Computed values

1. TiVFeCo in F4̄3m, no. 216: SevenNet-0 (machine-learned potential) v_L (polycrystal) 5.510 km/s, speed of sound (shear waves, polycrystal) 2.055 km/s, Θ_D (elastic) 297.5 K